First-principles data

SnPbZrNbO$_6$ (Imm2, orthorhombic), +3% uniaxial strain along [100]
functional: PBEsol
volume: 13.9 Å³ per atom